Computed values

RbNaCdS2 [I-4m2, no. 119]
functional: r²SCAN
hole mass (harmonic mean over directions): 0.899 m_e

Cu2GeCl6 [R-3, no. 148], with the lattice vectors of Cu2SnCl6
functional: revPBE0
calculated smallest direct gap: 2.805 eV